Calculated properties

DFT (PBE) gives AgW6 (space group Fmmm, #69) (+0.8% (100) biaxial strain) (remark: doubtful) a ΔE vs. the undeformed cell of 2.541 meV per atom.